DFT results

## BaLaCuS3 (Pnma)
r²SCAN results
dimensionless Fröhlich coupling strength for electrons: 1.89
electron-polaron binding energy Eb: 61 meV
electron polaron effective mass: 1.4 m₀
Fröhlich coupling constant α for holes: 2.04
E_bind of the hole polaron: 66 meV
polaron mass for holes: 2.1 m₀

## NaGaSiO4 (P6_3, No. 173)
r²SCAN results
dimensionless Fröhlich coupling strength for electrons: 2.67
electron-polaron binding energy Eb: 156 meV
electron polaron effective mass: 0.78 m₀
Fröhlich coupling constant α for holes: 14.4
effective longitudinal optical phonon frequency: 56 meV

## K4PdP2S8 (P-1, No. 2)
r²SCAN+rVV10 and r²SCAN results
dimensionless Fröhlich coupling strength for electrons: 4.83
electron-polaron binding energy Eb: 119 meV
effective longitudinal optical phonon frequency: 22 meV

## Cs4KLiGa2F12 (R-3m)
r²SCAN results
dimensionless Fröhlich coupling strength for electrons: 4.94
electron-polaron binding energy Eb: 162 meV
electron polaron effective mass: 1.8 m₀
effective longitudinal optical phonon frequency: 30 meV

## Cu3PS4 (I-42m)
r²SCAN results
dimensionless Fröhlich coupling strength for electrons: 0.238
electron-polaron binding energy Eb: 11 meV
electron polaron effective mass: 0.64 m₀
Fröhlich coupling constant α for holes: 0.253
E_bind of the hole polaron: 11 meV
polaron mass for holes: 0.69 m₀

## RbSbBrF3 (P-1, No. 2)
r²SCAN results
dimensionless Fröhlich coupling strength for electrons: 5.39
electron-polaron binding energy Eb: 142 meV
effective longitudinal optical phonon frequency: 24 meV

## Si2ON2 (Cmc21)
r²SCAN results
dimensionless Fröhlich coupling strength for electrons: 1.09
electron-polaron binding energy Eb: 129 meV
electron polaron effective mass: 0.57 m₀
Fröhlich coupling constant α for holes: 2.77
E_bind of the hole polaron: 338 meV
polaron mass for holes: 5.1 m₀

## Ta(NH3)3F5 (P21/c)
r²SCAN+rVV10 and r²SCAN results
dimensionless Fröhlich coupling strength for electrons: 9.92
Fröhlich coupling constant α for holes: 10.8
effective longitudinal optical phonon frequency: 48 meV